Relaxed structures from a DFT study of interstitial H near the interface of HfO2 on GaN(0001)

They can include metastable forms and reference structures, such as a clean host or a free molecule. Learned potentials proposed many of the starting structures, and made any amorphous part.

A periodic cell (Ga75H5Hf36N75O73, net moment 1 μB), relaxed in r2SCAN:
264
Lattice="11.4785 0 0 -0.4415 11.47 0 0.3635 -0.1144 23.3649" pbc="T T T"
N 6.717 0.414 0.078
N 8.946 2.596 0.072
N 5.775 3.368 0.075
N 2.564 3.969 0.107
N 10.977 4.72 0.141
N 4.891 6.371 0.106
N 1.833 7.02 0.127
N 10.248 7.868 0.092
N 0.995 10.247 0.104
N 0.568 1.582 0.173
N 6.998 8.629 0.199
N 4.163 9.339 0.205
N 8.009 5.63 0.263
N 9.326 10.921 0.321
N 3.667 0.97 0.361
Ga 4.369 4.56 0.715
Ga 0.554 8.424 0.696
Ga 8.814 9.072 0.717
Ga 8.481 0.84 0.779
Ga 10.731 2.906 0.809
Ga 7.544 3.782 0.776
Ga 1.26 5.258 0.793
Ga 9.835 6.104 0.82
Ga 5.838 10.072 0.837
Ga 2.797 10.587 0.76
Ga 5.391 1.618 0.869
Ga 2.244 2.194 0.889
Ga 6.629 6.854 0.936
Ga 3.553 7.597 0.878
Ga -0.339 11.379 0.98
N 8.468 0.757 2.746
N 7.575 3.81 2.748
N 4.444 4.568 2.714
N 0.513 8.387 2.7
N 8.881 9.13 2.718
N 5.379 1.535 2.8
N 2.268 2.251 2.825
N 10.677 2.997 2.78
N 1.357 5.312 2.756
N 9.777 6.097 2.775
N 6.664 6.85 2.841
N 3.577 7.614 2.807
N 5.825 9.97 2.792
N 2.729 10.66 2.753
N -0.375 11.409 2.877
Ga 6.712 0.267 3.425
Ga 3.609 0.972 3.403
Ga 8.902 2.53 3.404
Ga 5.796 3.33 3.391
Ga 2.696 4.053 3.397
Ga 11.084 4.796 3.406
Ga 8.019 5.583 3.424
Ga 4.887 6.328 3.422
Ga 1.796 7.1 3.393
Ga 10.224 7.89 3.378
Ga 7.13 8.66 3.407
Ga 4.057 9.412 3.399
Ga 0.981 10.133 3.421
Ga 9.308 10.907 3.407
Ga 0.503 1.742 3.457
N 5.806 3.305 5.346
N 10.216 7.881 5.35
N 6.704 0.234 5.368
N 3.603 0.984 5.355
N 0.499 1.755 5.397
N 8.9 2.522 5.369
N 2.708 4.058 5.356
N 11.092 4.812 5.371
N 8.012 5.589 5.375
N 4.911 6.349 5.37
N 1.814 7.109 5.357
N 7.132 8.643 5.365
N 4.048 9.4 5.358
N 0.954 10.153 5.376
N 9.325 10.921 5.363
Ga 8.464 0.734 6.013
Ga 5.373 1.507 5.968
Ga 2.277 2.263 5.979
Ga 10.66 3.035 6.027
Ga 7.576 3.801 5.993
Ga 4.476 4.568 5.988
Ga 1.38 5.327 5.999
Ga 9.78 6.101 6.006
Ga 6.679 6.866 6.005
Ga 3.582 7.624 5.995
Ga 0.494 8.376 6.015
Ga 8.892 9.145 6.021
Ga 5.81 9.916 5.999
Ga 2.723 10.669 5.995
Ga 11.095 11.431 5.995
N 11.536 -0.022 7.948
N 5.384 1.491 7.909
N 2.28 2.265 7.924
N 7.585 3.797 7.946
N 4.491 4.568 7.931
N 2.717 10.673 7.943
N 8.468 0.72 7.967
N 10.671 3.04 7.999
N 1.387 5.33 7.964
N 9.775 6.098 7.971
N 6.675 6.872 7.967
N 3.579 7.623 7.959
N 0.485 8.378 7.975
N 8.892 9.152 7.981
N 5.804 9.908 7.95
Ga 3.619 0.997 8.538
Ga 5.808 3.271 8.534
Ga 2.73 4.043 8.542
Ga 6.691 0.214 8.585
Ga 0.533 1.745 8.595
Ga 8.892 2.503 8.583
Ga 11.101 4.841 8.62
Ga 8.001 5.592 8.584
Ga 4.905 6.352 8.595
Ga 1.819 7.117 8.604
Ga 10.194 7.876 8.647
Ga 7.126 8.659 8.638
Ga 4.044 9.406 8.594
Ga 0.94 10.178 8.565
Ga 9.354 10.924 8.641
N 6.699 0.201 10.532
N 3.643 1.006 10.464
N 5.815 3.253 10.46
N 2.769 4.03 10.48
N 7.968 5.59 10.537
N 0.933 10.193 10.5
N 0.564 1.76 10.567
N 8.889 2.483 10.555
N 11.127 4.854 10.618
N 4.875 6.354 10.563
N 1.798 7.117 10.589
N 10.182 7.872 10.608
N 7.114 8.677 10.593
N 4.029 9.414 10.551
N 9.378 10.931 10.606
Ga 2.366 2.263 11.13
Ga 10.672 3.034 11.072
Ga 7.548 3.785 11.061
Ga 4.527 4.525 11.119
Ga 1.475 5.276 11.124
Ga 0.463 8.445 11.12
Ga 2.705 10.715 11.084
Ga 8.443 0.667 11.167
Ga 5.396 1.492 11.163
Ga 6.661 6.897 11.152
Ga 3.562 7.655 11.192
Ga 11.578 -0.024 11.261
Ga 9.698 6.107 11.301
Ga 5.769 9.94 11.27
Ga 8.877 9.155 11.355
H 9.585 4.701 12.605
O 10.604 2.694 12.911
O 7.45 3.653 12.934
O 4.785 4.223 12.948
O 2.045 5.256 12.944
H 8.843 9.274 12.903
O 2.504 11.021 12.868
O 5.368 1.276 12.967
O 2.5 2.384 13.028
O 6.381 6.895 12.994
O 0.615 8.623 12.996
O 0.34 0.054 13.135
O 8.296 0.609 13.091
O 9.195 6.421 13.093
O 3.372 7.865 13.079
O 5.628 9.926 13.13
Hf 8.803 2.475 13.892
Hf 1.515 7.036 13.885
Hf 0.699 1.907 13.997
Hf 6.417 5.1 14.099
Hf 3.921 0.818 14.169
Hf 5.118 8.04 14.186
Hf 3.328 4.334 14.337
Hf 1.229 10.185 14.34
O 4.682 6.03 14.624
Hf 6.873 11.084 14.617
O 11.41 5.971 14.668
O 8.962 4.12 15.032
Hf 9.413 6.224 15.049
O 6.796 9.009 14.981
O 1.886 0.792 15.167
O 1.47 3.403 15.203
O 3.093 10.432 15.163
O 10.454 1.836 15.37
O 2.395 5.907 15.421
O 7.749 1.719 15.511
O 3.973 2.531 15.454
O 1.442 8.27 15.477
O 5.567 0.387 15.552
O 7.416 6.323 15.585
O 6.024 4.095 15.789
O 11.325 10.161 15.807
O 8.533 10.728 15.868
O 4.287 8.369 16.126
O 9.68 7.949 16.245
Hf 0.678 4.945 16.322
Hf 10.699 0.177 16.677
Hf 6.004 2.222 16.704
Hf 7.811 8.852 16.665
Hf 9.358 3.135 16.892
O 9.963 5.266 16.861
Hf 4.187 10.384 16.861
Hf 2.516 2.209 17.041
Hf 2.974 7.115 17
O 6.228 10.167 17.146
Hf -0.002 8.595 17.191
O 4.643 5.851 17.311
O 2.414 4.348 17.36
Hf 6.67 5.459 17.432
O 0.835 1.206 17.549
O 0.709 6.592 17.509
O 7.535 3.449 17.589
O 11.364 3.606 17.61
O 3.546 0.511 17.708
O 6.889 7.506 17.916
O 2.055 8.904 17.859
O 9.789 1.436 18.04
O 4.418 2.826 18.102
O 10.639 10.208 18.202
O 6.119 0.926 18.355
O 8.2 9.584 18.667
Hf 3.813 4.724 18.802
O 8.411 5.799 18.82
Hf 10.387 5.62 18.863
O 4.423 9.842 18.857
O 3.059 6.719 19.067
O 10.422 7.655 19.119
Hf 11.52 2.264 19.194
Hf 6.381 10.575 19.17
O 2.122 2.729 19.322
O 5.855 4.847 19.254
Hf 4.32 1.144 19.626
O 10.06 3.721 19.642
Hf 7.918 7.591 19.716
Hf 2.85 8.93 19.714
Hf 9.643 10.487 19.956
O 11.399 0.572 20.318
O 8.357 0.176 20.436
O 6.441 8.925 20.441
O 2.344 10.725 20.354
O 5.706 0.06 20.748
O 5.534 2.509 20.696
O 1.344 5.123 20.726
O 1.345 7.901 20.839
O 3.887 4.704 20.956
O 9.036 8.754 21.006
O 10.051 5.905 21.07
O 3.998 7.92 21.118
Hf 6.144 4.415 21.166
O 6.891 6.461 21.172
O 11.166 9.869 21.242
O 2.951 1.491 21.33
O 11.663 2.858 21.292
O 7.921 3.423 21.269
Hf 10.836 7.836 21.297
Hf 2.127 3.347 21.434
Hf 2.626 6.439 21.415
Hf 7.085 1.345 21.5
Hf 1.44 -0.053 21.618
Hf 9.979 3.928 21.672
Hf 5.777 8.024 22.056
H 8.271 5.755 22.637
H 3.986 0.959 22.707
H 9.791 10.808 22.674

A periodic cell (Ga75H5Hf36N75O73, net moment 1 μB), relaxed in r2SCAN:
264
Lattice="11.4785 0 0 -0.4415 11.47 0 0.3635 -0.1144 23.3649" pbc="T T T"
N 6.721 0.416 0.071
N 8.951 2.594 0.055
N 5.78 3.363 0.059
N 2.566 3.967 0.098
N 10.982 4.716 0.127
N 4.899 6.365 0.089
N 1.834 7.015 0.118
N 10.254 7.868 0.087
N 1.001 10.245 0.094
N 0.575 1.576 0.157
N 8.018 5.626 0.249
N 7.003 8.628 0.189
N 4.169 9.335 0.195
N 9.331 10.919 0.314
N 3.674 0.966 0.356
Ga 4.373 4.556 0.714
Ga 0.56 8.424 0.698
Ga 8.817 9.072 0.719
Ga 8.485 0.837 0.774
Ga 10.738 2.9 0.804
Ga 7.548 3.779 0.772
Ga 1.263 5.254 0.792
Ga 9.841 6.102 0.816
Ga 5.844 10.072 0.833
Ga 2.803 10.583 0.76
Ga 5.396 1.615 0.871
Ga 2.25 2.188 0.885
Ga 6.638 6.85 0.93
Ga 3.557 7.592 0.875
Ga -0.336 11.376 0.977
N 8.473 0.755 2.739
N 7.581 3.807 2.739
N 4.45 4.564 2.705
N 1.363 5.309 2.749
N 0.52 8.385 2.694
N 8.887 9.128 2.713
N 2.736 10.657 2.748
N 5.385 1.533 2.797
N 2.274 2.247 2.817
N 10.684 2.993 2.771
N 9.783 6.093 2.766
N 6.67 6.847 2.833
N 3.584 7.61 2.8
N 5.831 9.968 2.785
N -0.369 11.406 2.87
Ga 6.719 0.264 3.423
Ga 3.615 0.969 3.402
Ga 8.907 2.526 3.4
Ga 5.803 3.327 3.389
Ga 2.703 4.048 3.394
Ga 11.09 4.792 3.402
Ga 8.026 5.58 3.419
Ga 4.894 6.324 3.419
Ga 1.804 7.096 3.39
Ga 10.23 7.887 3.373
Ga 7.135 8.657 3.403
Ga 4.063 9.408 3.397
Ga 0.988 10.131 3.418
Ga 9.314 10.905 3.404
Ga 0.511 1.738 3.454
N 5.814 3.301 5.344
N 10.225 7.879 5.345
N 6.711 0.23 5.367
N 3.612 0.98 5.353
N 0.508 1.749 5.393
N 8.906 2.517 5.364
N 2.717 4.053 5.353
N 11.1 4.806 5.366
N 8.02 5.584 5.372
N 4.918 6.344 5.366
N 1.823 7.104 5.352
N 7.138 8.64 5.36
N 4.056 9.396 5.356
N 0.962 10.151 5.373
N 9.333 10.918 5.359
Ga 8.471 0.729 6.01
Ga 5.381 1.504 5.967
Ga 2.285 2.259 5.978
Ga 10.668 3.028 6.019
Ga 7.583 3.795 5.988
Ga 4.484 4.563 5.987
Ga 1.389 5.322 5.994
Ga 9.789 6.097 5.998
Ga 6.685 6.863 5.999
Ga 3.591 7.619 5.993
Ga 0.504 8.373 6.006
Ga 8.898 9.142 6.013
Ga 5.816 9.912 5.997
Ga 2.731 10.666 5.992
Ga 11.102 11.426 5.994
N 5.393 1.488 7.913
N 2.288 2.26 7.929
N 7.593 3.79 7.947
N 4.499 4.563 7.936
N 2.726 10.671 7.944
N 11.542 -0.027 7.953
N 8.474 0.714 7.969
N 10.679 3.028 7.995
N 1.396 5.325 7.964
N 9.787 6.095 7.971
N 6.682 6.87 7.966
N 3.59 7.619 7.961
N 0.498 8.377 7.97
N 8.897 9.151 7.978
N 5.811 9.905 7.952
Ga 3.628 0.994 8.538
Ga 5.815 3.266 8.534
Ga 2.738 4.04 8.542
Ga 6.698 0.209 8.585
Ga 0.542 1.739 8.592
Ga 8.901 2.495 8.575
Ga 11.113 4.825 8.601
Ga 8.006 5.589 8.563
Ga 4.914 6.347 8.594
Ga 1.829 7.113 8.598
Ga 10.209 7.883 8.62
Ga 7.132 8.655 8.632
Ga 4.052 9.403 8.591
Ga 0.951 10.175 8.561
Ga 9.359 10.919 8.641
N 6.706 0.196 10.54
N 3.653 1.005 10.47
N 5.825 3.248 10.474
N 2.774 4.03 10.488
N 7.996 5.588 10.528
N 0.946 10.191 10.503
N 0.575 1.748 10.579
N 8.899 2.471 10.558
N 11.127 4.83 10.62
N 4.891 6.347 10.575
N 1.808 7.112 10.593
N 10.201 7.887 10.6
N 7.122 8.672 10.596
N 4.038 9.414 10.554
N 9.38 10.92 10.621
Ga 7.56 3.775 11.034
Ga 2.376 2.263 11.129
Ga 10.681 3.01 11.066
Ga 4.532 4.52 11.123
Ga 1.476 5.275 11.127
Ga 0.488 8.445 11.122
Ga 2.714 10.714 11.084
Ga 8.446 0.663 11.173
Ga 5.404 1.482 11.17
Ga 9.76 6.114 11.152
Ga 6.672 6.89 11.15
Ga 3.574 7.654 11.185
Ga 11.586 -0.035 11.257
Ga 8.88 9.152 11.346
Ga 5.775 9.936 11.268
O 10.594 2.802 12.929
O 7.617 3.795 12.934
O 2.049 5.255 12.95
H 8.877 9.155 12.907
O 2.503 11.036 12.87
O 5.388 1.289 12.983
O 2.513 2.398 13.038
O 4.799 4.194 12.964
H 8.764 5.146 12.963
O 9.263 5.99 13.031
O 6.441 6.895 13.011
O 0.618 8.637 13.005
O 0.328 0.067 13.137
O 8.303 0.614 13.112
O 3.384 7.881 13.078
O 5.637 9.931 13.138
Hf 8.837 2.451 13.937
Hf 1.541 7.053 13.877
Hf 0.689 1.914 13.979
Hf 6.349 5.099 14.118
Hf 3.922 0.832 14.169
Hf 5.138 8.061 14.178
Hf 3.291 4.315 14.325
Hf 1.235 10.196 14.345
O 4.66 6.052 14.609
Hf 6.871 11.091 14.639
O 11.405 6.033 14.69
O 6.816 9.011 14.988
O 9.035 4.086 15.092
O 1.869 0.803 15.164
O 1.454 3.411 15.195
Hf 9.436 6.193 15.164
O 3.091 10.456 15.172
O 10.458 1.808 15.354
O 2.393 5.895 15.424
O 7.752 1.719 15.543
O 3.961 2.536 15.461
O 1.481 8.273 15.477
O 5.565 0.402 15.558
O 7.433 6.293 15.566
O 6.024 4.095 15.811
O -0.148 10.139 15.812
O 8.547 10.736 15.869
O 4.308 8.388 16.112
Hf 0.688 4.951 16.33
O 9.68 7.947 16.256
Hf 10.725 0.169 16.675
Hf 5.995 2.223 16.727
Hf 7.823 8.882 16.681
Hf 9.353 3.116 16.945
O 9.964 5.298 16.897
Hf 4.192 10.399 16.865
Hf 2.988 7.133 16.98
Hf 2.517 2.21 17.052
O 6.237 10.19 17.141
Hf 0.019 8.595 17.218
O 4.646 5.855 17.297
O 2.406 4.344 17.368
Hf 6.668 5.458 17.454
O 0.724 6.596 17.513
O 0.837 1.204 17.552
O 7.531 3.454 17.617
O 11.359 3.604 17.602
O 3.552 0.521 17.712
O 6.904 7.507 17.901
O 2.059 8.919 17.857
O 9.793 1.414 18.044
O 4.421 2.842 18.105
O 10.644 10.209 18.209
O 6.116 0.932 18.36
O 8.199 9.598 18.673
Hf 3.807 4.745 18.804
O 8.424 5.808 18.839
O 4.431 9.838 18.849
Hf 10.405 5.63 18.907
O 3.073 6.741 19.043
O 10.446 7.666 19.115
Hf 11.531 2.265 19.203
Hf 6.379 10.586 19.182
O 2.131 2.702 19.312
O 5.848 4.871 19.261
Hf 4.312 1.164 19.64
O 10.054 3.709 19.636
Hf 7.912 7.599 19.722
Hf 2.858 8.936 19.716
Hf 9.643 10.5 19.961
O 11.4 0.581 20.324
O 8.353 0.184 20.439
O 6.435 8.927 20.438
O 2.357 10.734 20.357
O 5.702 0.072 20.749
O 5.533 2.523 20.692
O 1.369 5.12 20.67
O 1.347 7.902 20.829
O 3.889 4.711 20.956
O 9.04 8.757 20.999
O 10.079 5.904 21.066
O 3.997 7.915 21.112
Hf 6.141 4.428 21.184
O 6.9 6.467 21.17
O 11.17 9.878 21.238
O 2.955 1.503 21.332
O 11.671 2.872 21.284
O 7.918 3.435 21.263
Hf 10.843 7.851 21.307
Hf 2.136 3.356 21.441
Hf 2.625 6.444 21.416
Hf 7.083 1.361 21.507
Hf 1.449 -0.049 21.628
Hf 9.978 3.92 21.681
Hf 5.776 8.027 22.066
H 8.275 5.756 22.624
H 4.001 0.953 22.703
H 9.796 10.809 22.667

A periodic cell (Ga75H5Hf36N75O73, net moment 1 μB), relaxed in r2SCAN:
264
Lattice="11.4785 0 0 -0.4415 11.47 0 0.3635 -0.1144 23.3649" pbc="T T T"
N 6.72 0.426 0.068
N 8.948 2.605 0.053
N 5.778 3.385 0.057
N 2.56 3.98 0.098
N 10.978 4.726 0.119
N 4.889 6.384 0.099
N 1.831 7.027 0.127
N 10.252 7.877 0.088
N 0.998 10.257 0.094
N 0.575 1.593 0.15
N 7.001 8.64 0.191
N 4.165 9.349 0.198
N 8.012 5.64 0.252
N 9.329 10.931 0.311
N 3.671 0.981 0.354
Ga 4.369 4.572 0.714
Ga 0.557 8.435 0.7
Ga 8.815 9.083 0.719
Ga 8.484 0.85 0.776
Ga 10.731 2.915 0.801
Ga 7.548 3.792 0.771
Ga 1.256 5.265 0.795
Ga 9.836 6.109 0.816
Ga 5.841 10.083 0.836
Ga 2.8 10.598 0.76
Ga 5.395 1.632 0.862
Ga 2.247 2.202 0.888
Ga 6.634 6.862 0.935
Ga 3.552 7.608 0.884
Ga -0.337 11.392 0.974
N 8.47 0.767 2.74
N 7.577 3.818 2.74
N 4.444 4.577 2.707
N 0.515 8.398 2.696
N 8.882 9.14 2.714
N 2.731 10.67 2.748
N 5.381 1.545 2.793
N 2.269 2.26 2.82
N 10.679 3.005 2.771
N 1.357 5.32 2.753
N 9.779 6.104 2.767
N 6.665 6.859 2.837
N 3.579 7.624 2.808
N 5.826 9.98 2.787
N -0.373 11.42 2.869
Ga 6.714 0.277 3.424
Ga 3.612 0.981 3.402
Ga 8.904 2.539 3.403
Ga 5.799 3.338 3.39
Ga 2.698 4.061 3.397
Ga 11.084 4.803 3.407
Ga 8.021 5.591 3.422
Ga 4.889 6.336 3.424
Ga 1.797 7.109 3.394
Ga 10.225 7.898 3.374
Ga 7.131 8.669 3.407
Ga 4.058 9.422 3.401
Ga 0.983 10.144 3.42
Ga 9.31 10.916 3.406
Ga 0.505 1.752 3.458
N 5.809 3.312 5.347
N 10.218 7.889 5.345
N 6.705 0.242 5.368
N 3.606 0.991 5.355
N 0.501 1.763 5.399
N 8.902 2.53 5.369
N 2.71 4.064 5.357
N 11.093 4.819 5.372
N 8.013 5.594 5.374
N 4.913 6.355 5.371
N 1.816 7.115 5.357
N 7.132 8.65 5.364
N 4.05 9.408 5.359
N 0.956 10.162 5.376
N 9.327 10.93 5.362
Ga 8.465 0.741 6.013
Ga 5.375 1.514 5.97
Ga 2.28 2.27 5.981
Ga 10.661 3.043 6.031
Ga 7.578 3.807 5.995
Ga 4.479 4.574 5.99
Ga 1.382 5.334 6
Ga 9.78 6.11 6.003
Ga 6.681 6.872 6.006
Ga 3.584 7.63 5.996
Ga 0.494 8.383 6.013
Ga 8.893 9.151 6.016
Ga 5.811 9.923 5.999
Ga 2.725 10.677 5.995
Ga 11.096 11.438 5.996
N 5.386 1.497 7.916
N 2.282 2.269 7.933
N 4.492 4.571 7.938
N 2.718 10.679 7.948
N 11.537 -0.014 7.957
N 8.467 0.728 7.975
N 10.672 3.049 8.017
N 7.588 3.799 7.955
N 1.388 5.337 7.971
N 9.772 6.11 7.971
N 6.677 6.875 7.973
N 3.583 7.63 7.963
N 0.485 8.384 7.977
N 8.89 9.159 7.979
N 5.804 9.914 7.954
Ga 3.622 1.001 8.542
Ga 5.809 3.276 8.54
Ga 2.731 4.05 8.546
Ga 6.691 0.218 8.587
Ga 0.538 1.751 8.592
Ga 8.891 2.506 8.587
Ga 11.1 4.863 8.618
Ga 8.003 5.596 8.588
Ga 4.907 6.356 8.595
Ga 1.822 7.125 8.603
Ga 10.193 7.886 8.643
Ga 7.126 8.663 8.635
Ga 4.045 9.412 8.595
Ga 0.943 10.181 8.563
Ga 9.352 10.926 8.636
N 6.701 0.201 10.542
N 3.646 1.007 10.474
N 5.823 3.252 10.474
N 2.77 4.034 10.489
N 7.978 5.585 10.548
N 0.934 10.194 10.506
N 0.564 1.768 10.603
N 8.905 2.479 10.596
N 11.112 4.879 10.641
N 4.88 6.355 10.571
N 1.802 7.122 10.597
N 10.179 7.886 10.612
N 7.113 8.679 10.597
N 4.03 9.421 10.561
N 9.374 10.926 10.607
Ga 10.686 3.054 10.988
Ga 2.38 2.27 11.14
Ga 7.553 3.785 11.074
Ga 4.532 4.528 11.126
Ga 1.48 5.286 11.132
Ga 6.664 6.895 11.147
Ga 0.464 8.443 11.122
Ga 2.703 10.718 11.088
Ga 11.572 -0.031 11.242
Ga 8.443 0.656 11.173
Ga 5.4 1.491 11.169
Ga 3.568 7.659 11.188
Ga 9.699 6.132 11.295
Ga 5.77 9.939 11.27
Ga 8.873 9.158 11.353
H 8.846 9.233 12.907
O 2.477 11.034 12.875
O 5.39 1.264 12.98
O 2.536 2.373 13.044
O 10.657 3.134 12.979
O 7.509 3.646 12.955
O 4.817 4.216 12.958
O 2.084 5.237 12.954
O 6.414 6.897 12.999
O 0.619 8.628 13.004
O 0.284 0.116 13.12
O 8.328 0.577 13.111
O 9.263 6.149 13.09
O 3.374 7.864 13.086
O 5.634 9.926 13.143
H 10.697 4.077 13.237
Hf 1.53 7.02 13.868
Hf 0.755 1.878 14.025
Hf 8.732 2.409 13.976
Hf 6.445 5.102 14.087
Hf 3.933 0.814 14.171
Hf 5.12 8.023 14.188
Hf 1.236 10.157 14.343
Hf 3.364 4.334 14.355
O 4.708 6.033 14.625
Hf 6.849 11.031 14.622
O 11.437 5.916 14.652
Hf 9.434 6.186 15.038
O 6.81 8.969 14.982
O 9.02 4.075 15.068
O 1.892 0.798 15.174
O 1.494 3.406 15.204
O 3.082 10.43 15.167
O 10.455 1.8 15.304
O 2.415 5.911 15.418
O 7.714 1.703 15.522
O 3.98 2.515 15.482
O 1.439 8.261 15.465
O 5.559 0.376 15.557
O 7.449 6.293 15.585
O 6.029 4.086 15.773
O -0.148 10.165 15.794
O 8.528 10.713 15.861
O 4.291 8.37 16.117
O 9.699 7.941 16.225
Hf 0.705 4.942 16.334
Hf 10.69 0.165 16.666
Hf 5.962 2.223 16.722
Hf 7.83 8.834 16.667
Hf 9.373 3.158 16.942
O 10.003 5.27 16.878
Hf 4.183 10.377 16.867
Hf 2.981 7.118 17
Hf 2.505 2.215 17.08
O 6.229 10.159 17.127
Hf 0.003 8.593 17.19
O 4.655 5.853 17.304
O 2.436 4.364 17.37
Hf 6.673 5.457 17.431
O 0.834 1.169 17.541
O 0.734 6.598 17.506
O 7.531 3.457 17.589
O 11.409 3.553 17.563
O 3.556 0.519 17.71
O 2.067 8.916 17.849
O 6.883 7.503 17.908
O 9.783 1.432 18.021
O 4.422 2.834 18.123
O 10.626 10.208 18.185
O 6.125 0.921 18.351
O 8.198 9.574 18.662
Hf 3.829 4.745 18.814
O 8.43 5.823 18.812
Hf 10.406 5.661 18.872
O 4.427 9.839 18.855
O 3.078 6.734 19.06
O 10.471 7.686 19.105
Hf 11.522 2.251 19.185
Hf 6.384 10.571 19.161
O 2.108 2.699 19.297
O 5.867 4.858 19.259
Hf 4.325 1.137 19.641
O 10.069 3.731 19.591
Hf 7.894 7.591 19.727
Hf 2.852 8.928 19.716
Hf 9.647 10.475 19.95
O 11.395 0.566 20.312
O 8.365 0.166 20.423
O 6.432 8.924 20.439
O 2.359 10.729 20.358
O 5.716 0.055 20.744
O 5.545 2.504 20.695
O 1.376 5.119 20.698
O 1.355 7.893 20.84
O 3.901 4.699 20.96
O 9.041 8.74 20.993
O 10.071 5.909 21.05
O 3.997 7.921 21.117
O 7.932 3.423 21.247
Hf 6.148 4.411 21.18
O 6.891 6.461 21.176
O 11.173 9.868 21.234
O 2.956 1.504 21.316
O 11.656 2.864 21.266
Hf 10.848 7.842 21.309
Hf 2.123 3.351 21.445
Hf 2.639 6.44 21.432
Hf 7.099 1.342 21.494
Hf 1.444 -0.051 21.619
Hf 9.979 3.928 21.653
Hf 5.772 8.033 22.072
H 8.27 5.766 22.626
H 3.992 0.969 22.701
H 9.789 10.823 22.664
